compound & space group & functional & result \\
\hline
O1 Se3 Sn4 & No. 31 & r2SCAN+rVV10 & per-atom electron population of the occupied Se(4p) states 4.5; band center ε_4p − E$_{VBM}$ of occupied Se states -2.98 eV \\
C$_{7}$H$_{5}$Br$_{2}$NO & No. 19 & r2SCAN+rVV10 & per-atom electron population of the occupied C(2p) states 2.6; band center ε_2p − E$_{VBM}$ of occupied C states -4.75 eV; per-atom electron population of the occupied H(1s) states 0.7; band center ε_1s − E$_{VBM}$ of occupied H states -5.97 eV; per-atom electron population of the occupied O(2p) states 4.7; band center ε_2p − E$_{VBM}$ of occupied O states -2.92 eV \\
C$_{4}$H$_{14}$CdCl$_{4}$N$_{2}$ & No. 14 & r2SCAN+rVV10 & per-atom electron population of the occupied C(2p) states 3.0; band center ε_2p − E$_{VBM}$ of occupied C states -4.23 eV; per-atom electron population of the occupied Cl(3p) states 5.7; band center ε_3p − E$_{VBM}$ of occupied Cl states -1.05 eV \\
Y4RhTe2Se & P2/m & r2SCAN+rVV10 & per-atom electron population of the occupied Te(5p) states 4.6; occupied Te 5p band centre relative to E$_{F}$ -3.83 eV; per-atom electron population of the occupied Se(4p) states 4.6; occupied Se 4p band centre relative to E$_{F}$ -4.81 eV \\
F6 In1 Ni1 Tl2 & No. 225 & r2SCAN+U & per-atom electron population of the occupied Tl(6s) states 1.8; band center ε_6s − E$_{VBM}$ of occupied Tl states -5.38 eV; per-atom electron population of the occupied Tl(6p) states 0.5; band center ε_6p − E$_{VBM}$ of occupied Tl states -5.91 eV; per-atom electron population of the occupied Ni(3d) states 8.2; band center ε_3d − E$_{VBM}$ of occupied Ni states -4.62 eV \\
La2 Ru2 Si1 & No. 15 & r2SCAN & per-atom electron population of the occupied La(5d) states 2.2; occupied La 5d band centre relative to E$_{F}$ -2.24 eV; per-atom electron population of the occupied La(4f) states 0.2; occupied La 4f band centre relative to E$_{F}$ -1.60 eV; per-atom electron population of the occupied Ru(4d) states 7.4; occupied Ru 4d band centre relative to E$_{F}$ -2.07 eV \\
Au2 Ir1 Mg4 & No. 166 & r2SCAN & per-atom electron population of the occupied Ir(5d) states 8.8; occupied Ir 5d band centre relative to E$_{F}$ -1.93 eV; per-atom electron population of the occupied Au(5d) states 9.8; occupied Au 5d band centre relative to E$_{F}$ -5.08 eV \\
La2MgAlN & P4/mmm & r2SCAN & per-atom electron population of the occupied N(2p) states 4.2; occupied N 2p band centre relative to E$_{F}$ -3.14 eV \\
Cs1 F6 K1 Re1 & No. 163 & r2SCAN & per-atom electron population of the occupied F(2p) states 5.6; band center ε_2p − E$_{VBM}$ of occupied F states -5.00 eV \\
Ag3 Ga5 In2 & No. 15 & r2SCAN & per-atom electron population of the occupied Ga(4s) states 1.2; occupied Ga 4s band centre relative to E$_{F}$ -6.16 eV; per-atom electron population of the occupied Ga(4p) states 2.1; occupied Ga 4p band centre relative to E$_{F}$ -3.78 eV \\
As1 Cr1 Mn1 & No. 129 & r2SCAN & per-atom electron population of the occupied As(4p) states 4.2; occupied As 4p band centre relative to E$_{F}$ -4.40 eV \\
C6HCl6N & Pbcm & r2SCAN+rVV10 & per-atom electron population of the occupied C(2p) states 2.4; band center ε_2p − E$_{VBM}$ of occupied C states -5.68 eV; per-atom electron population of the occupied H(1s) states 0.7; band center ε_1s − E$_{VBM}$ of occupied H states -6.40 eV; per-atom electron population of the occupied N(2p) states 3.6; band center ε_2p − E$_{VBM}$ of occupied N states -3.94 eV \\
Ag1 In1 La2 & No. 25 & r2SCAN & per-atom electron population of the occupied La(5d) states 2.2; occupied La 5d band centre relative to E$_{F}$ -1.71 eV; per-atom electron population of the occupied La(4f) states 0.2; occupied La 4f band centre relative to E$_{F}$ -1.08 eV; per-atom electron population of the occupied Ag(4d) states 9.7; occupied Ag 4d band centre relative to E$_{F}$ -4.84 eV \\
Ca3 Mg1 Pt8 & No. 160 & r2SCAN & per-atom electron population of the occupied Pt(5d) states 9.1; occupied Pt 5d band centre relative to E$_{F}$ -3.40 eV \\
BaSrPt2 & Amm2 & r2SCAN & per-atom electron population of the occupied Ba(5p) states 6.0; occupied Ba 5p band centre relative to E$_{F}$ -13.09 eV; per-atom electron population of the occupied Pt(5d) states 9.5; occupied Pt 5d band centre relative to E$_{F}$ -2.18 eV \\
As1 Cu1 Fe1 O6 & No. 15 & r2SCAN+U & per-atom electron population of the occupied Cu(3d) states 9.1; band center ε_3d − E$_{VBM}$ of occupied Cu states -3.31 eV; per-atom electron population of the occupied Fe(3d) states 5.6; band center ε_3d − E$_{VBM}$ of occupied Fe states -5.29 eV; per-atom electron population of the occupied As(4s) states 0.6; band center ε_4s − E$_{VBM}$ of occupied As states -9.30 eV \\
C$_{8}$H$_{13}$NO$_{5}$S & No. 36 & r2SCAN+rVV10 & per-atom electron population of the occupied N(2p) states 3.7; band center ε_2p − E$_{VBM}$ of occupied N states -4.16 eV; per-atom electron population of the occupied S(3p) states 2.6; band center ε_3p − E$_{VBM}$ of occupied S states -4.80 eV \\
Br9 Cs3 Li1 Pu2 & No. 164 & r2SCAN+U & per-atom electron population of the occupied Cs(5p) states 6.0; occupied Cs 5p band centre relative to E$_{F}$ -10.07 eV; per-atom electron population of the occupied Pu(6d) states 1.7; per-atom electron population of the occupied Pu(5f) states 5.6; occupied Pu 5f band centre relative to E$_{F}$ -1.41 eV; per-atom electron population of the occupied Br(4p) states 5.5 \\
In5 La6 Sr1 & No. 71 & r2SCAN & per-atom electron population of the occupied In(5p) states 2.1; occupied In 5p band centre relative to E$_{F}$ -1.33 eV \\
B4 Nb5 Ru10 Zn1 & No. 83 & r2SCAN & per-atom electron population of the occupied B(2p) states 2.4; occupied B 2p band centre relative to E$_{F}$ -4.44 eV \\
LiCuPu2O8 & Cmmm & r2SCAN+U & per-atom electron population of the occupied Cu(3d) states 9.2; occupied Cu 3d band centre relative to E$_{F}$ -2.35 eV; per-atom electron population of the occupied Pu(6d) states 1.5; occupied Pu 6d band centre relative to E$_{F}$ -4.15 eV; per-atom electron population of the occupied Pu(5f) states 4.7; occupied Pu 5f band centre relative to E$_{F}$ -2.41 eV \\
Pd4 Si2 Sr3 & No. 12 & r2SCAN & per-atom electron population of the occupied Pd(4d) states 9.4; occupied Pd 4d band centre relative to E$_{F}$ -3.35 eV; per-atom electron population of the occupied Si(3p) states 3.3; occupied Si 3p band centre relative to E$_{F}$ -2.95 eV \\
Zr2AgC & Cmcm & r2SCAN & per-atom electron population of the occupied Zr(4d) states 2.9; occupied Zr 4d band centre relative to E$_{F}$ -2.33 eV; per-atom electron population of the occupied Ag(4d) states 9.7; occupied Ag 4d band centre relative to E$_{F}$ -5.01 eV; per-atom electron population of the occupied C(2p) states 3.3; occupied C 2p band centre relative to E$_{F}$ -3.09 eV \\
Ba4TiBi4 & P-43n & r2SCAN+rVV10 & per-atom electron population of the occupied Bi(6p) states 4.6; band center ε_6p − E$_{VBM}$ of occupied Bi states -1.09 eV \\